Calculated properties

[ωB97M-V//ωB97X-D3(BJ)] gas-phase dissociative ionization e⁻ + MoCp(allyl)(CO) → MoCp(allyl)⁺ + CO + 2 e⁻ (remark: not checked against measurements; a ground state's spin is unsure): thermodynamic threshold (T = 0 K) = 7.74 eV
[r2SCAN meta-GGA] Li2AgIn [#216], after r2SCAN structural relaxation: product of bulk resistivity and electron mean free path, ρ₀λ, for constant mean free path = 9.78 ×10⁻¹⁶ Ω m²
[r2SCAN meta-GGA] oxygen interstitial defect in a-In-Ga-O, In/Ga = 3/1, at a site where it rests at charge 0 as a peroxide ion, with O bonded to Ga at 2.03 Å, Ga at 2.03 Å, In at 2.22 Å, and O bonded to In at 2.25 Å, In at 2.29 Å (remark: a learned potential made the glass; not checked against measurements, and a related check on crystals missed; one site in one model): charge-state transition level (0/−2) referenced to the VBM = 0.71 eV
[HSE06 on r2SCAN geometries] a-InGaZnO (In:Ga:Zn = 3:1:2), O atom (bonded to 2 In and 1 Ga; 2.82 Å from the defect) at an O vacancy holding two H (charge +2; as one H on metal and a hydroxyl; the missing O was bonded to 4 In; nearest metals In at 2.0 Å, In at 2.2 Å, In at 2.3 Å, In at 2.5 Å and Ga at 3.5 Å) (remark: such values missed their lab check; a learned potential made the glass; includes a lasting rearrangement of the glass; the sign means little, as η is near 1): nuclear quadrupole coupling constant C_Q of ¹⁷O = 3.91 MHz
[LAK with a full core hole on r2SCAN geometries] a-InGaZnO (In:Ga:Zn = 2:1:1), O atom (neighbours Ga at 1.86 Å (which has 4 O), Ga at 1.87 Å (4 O), In at 2.12 Å (6 O)), non-defective cell, melt-quench realization 2, spectrum broadened by 1 eV, photon energies calibrated using the experimental ZnO peak (remark: such values missed their lab check; a learned potential made the glass): O K-edge XANES onset energy at σ = 0.25 Mb = 532.46 eV, intensity-weighted mean energy of the O K-edge absorption (528–548 eV) = 538.59 eV, energy position of peak 1 of 3 in the O K-edge X-ray absorption near-edge structure = 535.1 eV, O K-edge absorption peak energy (2nd of 3 peaks) = 537.3 eV, hν at O K-edge XAS peak 3 of 3 = 544.4 eV
[r2SCAN+rVV10] HCl on clean Cu(110), adsorbed as the whole molecule, 0.93 per square nanometre (remark: this method missed its lab check; at best metastable, as a reacted form is lower in r2SCAN+rVV10): adsorbate binding energy E_b (more negative = stronger binding) = -0.42 eV
[r2SCAN+rVV10] hydroxylated anatase TiO2(001), with 4.7 terminal OH per nm², after adsorbing 6.2 HF per nm², 1.28 nm² cell (remark: a rebuilt layer, which a real surface needn't reach): avg. Bader partial charge prior to modification, surface O binding 1 added H = -1.15 e, post-modification mean Bader charge of surface O bound to 1 added H = -1.21 e, mean O–Ti back-bond length before modification, for back bonds that stay intact, surface O bonded to 1 of the added H = 1.802 angstrom, average length of the unbroken O–Ti back bonds after surface modification, for surface O atoms with 1 added H attached = 2.146 angstrom
[r2SCAN+rVV10] free-standing (010) slab of polar orthorhombic (Pca21) HfO2 with 5 cation layers, bare slab, polar direction along c (remark: not checked against measurements; it may have no barrier to the lower form; only metastable): mean bond length of oxygen with 2 cation neighbours on the face of higher vacuum level E_vac = 1.98 angstrom, mean Bader charge q_B of oxygen with 2 cation neighbours at the face where the vacuum level is higher = -1.23 e, mean bond length of oxygen with 4 cation neighbours on the face of higher vacuum level E_vac = 2.21 angstrom, mean Bader charge q_B of oxygen with 4 cation neighbours at the face where the vacuum level is higher = -1.36 e
[CCSD(T)//ωB97X-D3(BJ)] gas-phase dissociative ionization e⁻ + AlMe2(SH) → AlMe(SH)⁺ + CH3 + 2 e⁻ (remark: not checked against measurements): thermodynamic threshold (T = 0 K) = 10.22 eV
[LAK on r2SCAN geometries] amorphous In-Zn oxide (In:Zn = 5:1), O atom (bonded to 3 In; 2.75 Å from the defect) at interstitial H (charge +1; as a hydroxyl; nearest metals In at 2.4 Å, In at 2.5 Å, In at 2.6 Å, In at 2.8 Å and In at 3.3 Å) (remark: such values missed their lab check; a learned potential made the glass): nuclear quadrupole coupling constant C_Q of ¹⁷O = 4.92 MHz
[ωB97M(2)//PBE0-D3(BJ)] gas-phase reaction SiH3N(C(CH3)(NCH(CH3)2))(CH(CH3)2) → SiHN(C(CH3)(NCH(CH3)2))(CH(CH3)2) + H2 (remark: not checked against measurements): ΔH_298K of reaction = 104.7 kJ mol⁻¹
[ωB97X-D3(BJ)] gaseous GeFI3⁺, doublet, cation of: fluorotriiodogermane: germanium–fluorine distance = 1.703 angstrom, length of the shortest bond between central Ge and ligand I = 2.398 angstrom, longest Ge(center)–I(ligand) distance = 2.502 angstrom, smallest ∠(F–Ge–I) = 108 °, max. bond angle F-Ge-I = 115 °, smallest iodine–germanium–iodine angle = 80 °